{"compound": "Li3Co3MnO8", "space_group": "C2/m", "method": "r2SCAN+U", "electron m* (∥ a) [m_0]": 1.7, "effective electron mass in the b direction [m_0]": 3.4, "conduction-band effective mass normal to the (001) plane [m_0]": 7.6}
{"compound": "CePuAl4", "space_group": "F-43m", "method": "r2SCAN meta-GGA", "mean Bader basin volume V_Bader of Ce [Å3]": 21.9, "mean Bader basin volume V_Bader of Pu [Å3]": 23.3, "mean Bader basin volume V_Bader of Al [Å3]": 19.3}
{"compound": "Sr₁₀Bi₃Sb₃", "space_group": "P6̄2m", "method": "r2SCAN+rVV10", "electron count per formula unit in the interstitial region": 0.62}
{"compound": "Np2O2Cl5", "space_group": "C2/m", "method": "r2SCAN+U", "principal component of the electric field gradient at the oxygen site [×10²¹ V/m²]": 2.84, "O-site field-gradient asymmetry parameter": 0.26, "magnitude of the O quadrupole coupling constant [MHz]": 1.76, "highest O NQR frequency [MHz]": 0.521}